formula & symmetry & case & method & remark & result & observed \\
\hline
BaPdWO6 & P312 & (11-22) surface, ending in half a plane of O over O, half a plane of O and BaPdW, from the bulk band edges & hybrid DFT (HSE06) & - & ionization energy 7.62 eV & - \\
cubic scandium(III) oxide & - & zinc interstitial (Znᵢ) & r²SCAN with HSE06 band edges & further charges may be stable & zero phonon line (hole capture at charge 0) 4.13 eV; relaxation energy (hole capture at charge 0) 1.08 eV; mean phonon energy (hole capture at charge 0) 66 meV; lower bound on the Huang Rhys factor (hole capture at charge 0) 16.3; classical barrier to nonradiative capture (hole capture at charge 0) 2.15 eV; emission peak if radiative (hole capture at charge 0) 3.05 eV & - \\
4H-silicon carbide & - & arsenic–phosphorus complex (As_Si–P_Si) & hybrid DFT (HSE06) & - & binding energy (positive if they attract) (As_Si(+1) + P_Si(+1) → As_Si–P_Si(+2)) -0.46 eV; binding energy (positive if they attract) (As_Si(+1) + P_Si(+1) + 2 e⁻ → As_Si–P_Si(0)) 0.19 eV & - \\
PdGeS3 & C2/m & interstitial Pd, in the growth that favours it most & r²SCAN+rVV10 with HSE06 band edges & further charges may be stable & formation energy with Fermi level in mid gap 1.26 eV & - \\
RbTi2Br9 & P2/c & O on Br's site, site 2f at 0.5 0.46 0.25 & r²SCAN+rVV10 with HSE06 band edges & - & emission width at 300 K (electron capture at charge 0) 0.47 eV & - \\
Au₂HfIn (1 0 0) surface & Fm3̄m & terminated by a half-occupied layer of Au, with HfIn beneath & DFT (r2SCAN) & - & tensile surface stress averaged over directions 1.6 N/m & - \\
Ba₂DySbO₆ & Fm3̄m & magnesium incorporated on the dysprosium sublattice (Mg_Dy) & r²SCAN with HSE06 band edges & - & unpaired electrons outside 4f shells (charge +2) 1; unpaired electrons outside 4f shells (charge +1) 0.00; unpaired electrons outside 4f shells (charge 0) 1; unpaired electrons outside 4f shells (charge -1) 0.00 & - \\
GdAu (0 0 1) surface & Cmcm & GdAu-terminated, with GdAu beneath & DFT (r2SCAN) & - & tensile surface stress averaged over directions 1.1 N/m & - \\
ordered Hg₀.₅Zn₀.₅Te (1 0 0) surface & P4̄m2 & HgTe-terminated, with ZnTe beneath, from the bulk band edges & hybrid DFT (HSE06) & - & electron affinity 4.43 eV & - \\
Ca₂CrN₃ (0 1 0) surface & P1̄ & Ca-terminated, with N beneath & DFT (r2SCAN) & The ionisation energy lies outside the usual range, so it may be wrong & empty surface states below conduction bottom 0.31 eV; tensile surface stress averaged over directions 1.3 N/m & - \\
monoclinic hafnium dioxide & - & nitrogen–sulfur complex (N_O–S_O) & hybrid DFT (HSE06) & a level of N_O–S_O may be missing; shallow levels aren't counted & lowest stable charge -1 e & - \\
AgV₂F₁₂ & P1̄ & - & r²SCAN+rVV10 & - & layer net moment 1 μB per formula unit; layer thickness between outermost nuclei 7.38 Å; layer spacing in the crystal 8.30 Å; shortest contact between layers 2.79 Å & - \\
strontium selenite & P2₁/m & vacancy on the oxygen sublattice (V_O), site 2e at 0.83 0.25 0.89 & r²SCAN with HSE06 band edges & further charges may be stable & zero phonon line (electron capture at charge +1) 3.19 eV; relaxation energy (electron capture at charge +1) 1.00 eV; mean phonon energy (electron capture at charge +1) 64 meV; lower bound on the Huang Rhys factor (electron capture at charge +1) 15.6; classical barrier to nonradiative capture (electron capture at charge +1) 1.21 eV; emission peak if radiative (electron capture at charge +1) 2.19 eV & - \\
Gd₂ZnO₄ (1 0 0) surface & C2/m & O-terminated, with O and Gd beneath & DFT (r2SCAN) & - & outer atoms move out from slab middle (O) -0.13 Å & - \\
Cu₃Sn & P6₃/mmc & dilute Ge impurity & DFT (r2SCAN) & it replaces Sn & heat of solution at saturation 0.13 eV; change of volume -6.1 Å³ per solute atom & - \\
beta′-NbRu (1 0 0) surface & - & Ru-terminated, with Nb beneath & DFT (r2SCAN) & - & work function 4.00 eV & - \\
Ba₅Sb₄ & Cmce & selenium incorporated on the antimony sublattice (Se_Sb), site 8d at 0.2 0 0 & r²SCAN+rVV10 with HSE06 band edges & - & transition level above valence band (+1/0) 0.35 eV; transition level below conduction band (+1/0) 0.38 eV; transition level above valence band (0/-1) 0.44 eV; transition level below conduction band (0/-1) 0.29 eV & - \\
BaTe₄O₉ & C2/c & excess electron self-trapped as a small polaron & DFT (r2SCAN) & - & trapping energy 1.04 eV; level below conduction band 2.74 eV; distortion energy 1.70 eV; hopping barrier 0.43 eV & - \\
diamond cubic Si & Fd-3m & Se on Si's site & r²SCAN with HSE06 band edges & further charges may be stable & transition level above valence band (+2/+1) 0.43 eV; transition level below conduction band (+2/+1) 0.72 eV; transition level above valence band (+1/0) 0.86 eV; transition level below conduction band (+1/0) 0.28 eV & Si (Fd-3m): defect level below the conduction band 0.59 eV (for Se, substitutional double donor, second ionization (+/2+)), defect level below the conduction band 306.6 meV (for Se, double donor, neutral Se0 (0/+), isolated Se, B-center, infrared absorption), defect level below the conduction band 306.7 meV (for Se, donor, optical ionisation energy), defect level below the conduction band 306.63 meV (for Se, neutral substitutional donor, ground state 1s(A1), photothermal ionisation spectroscopy) \\
Ba2InRuO6 & P-3m1 & (10-10) surface, ending in BaO (out of Ba2InRuO) over 2 O, BaInRu (out of Ba2InRuO) and O, from the bulk band edges & DFT (r2SCAN) & - & ionization energy 3.77 eV & - \\
GaSb & - & Cl migration by the interstitial mechanism, zinc-blende, charge -1 & DFT (r2SCAN) & not checked against measurements & migration barrier (in all three dimensions) 1.04 eV & - \\
bixbyite yttrium(III) oxide & - & diffusion of the Hf_Y-V_Y complex, q=-2 & hybrid DFT (HSE06) & - & migration barrier (in all three dimensions) 3.44 eV; top of the highest hop in which the guest moves 3.44 eV & - \\
Th₇Ru₃ & P6₃mc & neutral vacancy on the ruthenium sublattice (V_Ru), Ru-rich & DFT (r2SCAN) & - & unrelaxed formation energy 2.32 eV; change of net moment 0.0 μB & - \\
w-boron nitride (101̄0) surface & P6₃mc & BN-terminated, with BN beneath, from the bulk band edges & hybrid DFT (HSE06) & - & ionization energy 7.12 eV & - \\
reidite (zirconium orthosilicate) & - & vacancy on the oxygen sublattice (V_O) & hybrid DFT (HSE06) & - & transition level above valence band (+2/0) 3.82 eV; transition level below conduction band (+2/0) 2.15 eV; transition level above valence band (0/-1) 5.30 eV; transition level below conduction band (0/-1) 0.68 eV & - \\
Cr2GaC & P63/mmc & neutral Ga vacancy, Ga-rich & DFT (r2SCAN) & - & unrelaxed formation energy 2.20 eV; change of net moment 2.7 μB & - \\
Mg₂Al₂S₅ & P3̄m1 & hydrogen interstitial (Hᵢ), in the growth that favours it most & r²SCAN+rVV10 with HSE06 band edges & - & formation energy with Fermi level in mid gap 1.31 eV & - \\
ordered ZnGeAs₀.₅P₁.₅ & C2 & vacancy on the zinc sublattice (V_Zn) & r²SCAN with HSE06 band edges & further charges may be stable & transition level above valence band (0/-2) 0.41 eV; transition level below conduction band (0/-2) 1.39 eV & - \\
CaCuN & P4₂/mmc & holmium incorporated on the calcium sublattice (Ho_Ca) & r²SCAN with HSE06 band edges & further charges may be stable; 4f levels left out & transition level above valence band (+1/0) 1.37 eV; transition level below conduction band (+1/0) 0.01 eV & - \\
HfZrO4 & Pc & Sr on Hf's site next to Y on Zr's site, an ordered alloy & hybrid DFT (HSE06) & - & binding energy (positive if they attract) (Sr_Hf(0) + Y_Zr(-1) → Sr_Hf–Y_Zr(-1)) 0.10 eV; binding energy (positive if they attract) (Sr_Hf(-2) + Y_Zr(-1) → Sr_Hf–Y_Zr(-3)) -0.25 eV & - \\
β-gallia & C2/m & carbon–silicon complex (C_O–Si_Ga) & DFT (r2SCAN) & - & transition level above valence band (+1/0) 1.94 eV; transition level above valence band (0/-1) 2.85 eV & - \\
Pb₀.₇₅Fe₀.₂₅S & Fm3̄m & random substitutional alloy & r²SCAN+rVV10 & The cell didn't keep the structure that is given, since its atoms lie 0.40 Å (rms) from their sites and it was strained by 4%, so its values are those of a distorted form & mean sizes of spin moments in atomic spheres (Fe) 3.32 μB & - \\